DFT results

monoclinic GeLu in P21/m
functional: SOGGA
N(E) within ~0.4 eV of EF: 0.433 states/eV per atom

orthorhombic BaLaNO in Pca21, (100) surface plane, 7.4 Å thick film
functional: r2SCAN+D3(BJ)
surface energy: 0.76 J/m2

hexagonal Ir3Mn in P-6m2, Mo on the Mn site, site fraction 1/9
functional: DFT (r2SCAN)
cell parameter a: 2.698 Å
c lattice constant: 8.558 Å
average distance from the dopant site to its 12 nearest neighbors: 2.651 Å
relative variation of the volume per atom: 0.966 %

monoclinic Al5CdGa5O16 in Cm, Zn on the Ga site (site 3 of 4), site fraction 1/5
functional: BEEF-vdW
remark: doubtful: it includes the strain energy of another functional's geometry
ΔE_sub: 2.63 eV

triclinic Pb7STe6 in P-1, In on the Pb site (site 4 of 4), site fraction 1/14
functional: rMS-RPBEl
remark: doubtful: it includes the strain energy of another functional's geometry
ΔE_sub: 0.55 eV

Cu2Al3 in P-3m1, V substituting for Al (11-fold site), 1 in 18
functional: DFT (PBEsol)
N(E) within ~0.4 eV of EF: 0.325 states/eV per atom
spin polarization P close to the Fermi level: 1.93 %
total spin moment ms of the cell: 1.955 Bohr magnetons
largest single-site spin moment (m_max): 1.669 Bohr magnetons

tetragonal CoGa3Ni2 in P4/mmm
functional: PBEsol+DMFT
largest paramagnetic-state d-shell local moment at long times: 0.221 Bohr magnetons
largest equal-time local magnetic moment of any d shell: 1.386 Bohr magnetons

Mn4Pd8MgInBi2 in C2/m
functional: DFT (PBEsol)
ΔEf: -0.24 eV per atom

hexagonal AuSiSr in P63/mmc, neutral Si-on-Au antisite, 24-atom cell, chemical potentials of the pure elements
functional: MS1
remark: doubtful: it includes the strain energy of another functional's geometry
E_f: 0.27 eV

tetragonal AlCo2W in P4/mmm
functional: MACE-MPA-0 (machine-learned potential)
GH: 124.1 GPa
E_Hill: 321.3 GPa
second-order elastic constant C11: 400.5 GPa
second-order elastic constant C12: 169.2 GPa
second-order elastic constant C13: 202.5 GPa
second-order elastic constant C33: 396.1 GPa

monoclinic AuInTe3Zr in P21/m, (010) surface plane, 4.1 Å thick film
functional: DFT (PBEsol)
surface energy: 0.33 J/m2

tetragonal Cu5Sc4Zr in P4/mmm
functional: DFT (PBEsol)
N(E) within ~0.2 eV of EF: 0.836 states/eV per atom
GH: 39.65 GPa
E_Hill: 105.4 GPa
second-order elastic constant C11: 135.3 GPa
second-order elastic constant C12: 90.00 GPa
second-order elastic constant C13: 81.98 GPa

Fe3Co2Ni in P3m1
functional: PET-OMat-S (machine-learned potential)
remark: not the ground state
K0: 133 GPa

orthorhombic Ag9Cu in Pmmm, neutral interstitial B atom, periodic cell with 40 atoms
functional: r2SCAN+SOC
N(E) within ~0.4 eV of EF: 0.261 states/eV per atom

Ge3ZnO4 in Pm
functional: r2SCAN+rVV10
ΔEf: -1.24 eV per atom

tetragonal Ir5RuSi4Ta2 in I4/mmm
functional: OFR2
mixing enthalpy with respect to P4/mmm TaRu3Si2 and P4/mmm TaIr3Si2: -67.03 meV/atom